Computed values

At the DFT-LDA level, BaSrScTaO6 (F-43m) shows a bulk modulus of 179 GPa.
According to PET-OMat-S (machine-learned potential), a (11-20) slab of AgTlSe2 (R3m) (6.5-Å-thick slab) has a surface energy of 0.21 J/m2.
At the DFT-LDA level, a (110)-cut slab of TaAl (film thickness ~12 Å, {100}-oriented with respect to the parent cubic axes) shows a work function of 4.38 eV.
According to rev-vdW-DF2, a (10-10) slab of hcp Hf (16.4-Å-thick slab) has a work function of 4.13 eV. As measured, Hf (P63/mmc) has a work function of 3.65 eV (value at 0 K, vacuum thermionic emission).
According to PET-OMAD-S (machine-learned potential), a (010) slab of ordered ZnS0.5Se0.5 (Cm) (3.9-Å-thick slab) has a surface energy of 0.36 J/m2.
According to PBE+D3(BJ), the point defect C_As (next to 3 Mg and 1 Sn) in MgSnAs2 (R3m) (1/14 substitution) (remark: doubtful: it includes the strain energy of another functional's geometry) has a substitution energy of 2.53 eV.
According to PBE+D3(BJ), the neutral point defect V_Cs in α-CsCl (32-atom simulation cell, Cs-rich chemical potentials) (remark: doubtful: it includes the strain energy of another functional's geometry) has a formation energy of 4.90 eV.
According to PET-OMat-S (machine-learned potential), a (100) slab of D022 VAl3 (7.5-Å-thick slab) has a surface energy of 1.83 J/m2.
According to DFT (PBEsol), the (101) surface of C16 Zr2Ni (I4/mcm) (10.2 Å film) has a density of states within about 0.2 eV of the Fermi level of 1.207 states/eV per atom.
According to r²SCAN+D3(BJ), W2MoPtTe8 (Pm) has a mean distance from Mo to its 8 nearest neighbours of 2.801 Å and a mean distance from Pt to its 8 nearest neighbours of 2.817 Å.
At the PBE+D3(BJ) level, a (010) slab of AgBi2S3Br (P21/m) (4.0-Å-thick slab) (remark: doubtful: it includes the strain energy of another functional's geometry) shows a surface energy of 0.46 J/m2.
At the r2SCAN meta-GGA level, a (100) slab of Ta2O5 (Cmmm) (3.9-Å-thick slab) shows a surface energy of 0.67 J/m2.